Calculated properties

Q: What does DD-RSH-CAM give for oxygen at the selenium position in monoclinic diarsenic triselenide (Wyckoff position 4e, coordinated by 2 As at 2.41 Å on average) (remark: this charge state isn't settled)?
A: The r_min(O–As), charge state q = 0 is 1.78 Å, the off-center displacement of O (charge state 0) is 0.67 Å, the r_min(O–As), charge state q = -2 is 1.75 Å and the off-center displacement of O (charge state -2) is 0.74 Å.